DFT results

We ran r2SCAN on r2SCAN+rVV10 geometries on an O atom (in C5MoO5; bonded to C; one of 5 alike) of the adsorbed product of the step Mo(CO)6 → Mo(CO)5* + CO* on bare Al(111) (coverage 0.91 per nm²) (remark: the product may have lower forms) and found that its Bader charge of O (ground state) is -1.16 e, its Bader charge of O (with the core hole, counting its charge) is -0.74 e, its adsorbate's gain of Bader electrons with the core hole (which overstates the charge transfer) is 0.88 and its range of the initial-state O 1s shifts over the like atoms (highest less lowest) is 0.13 eV.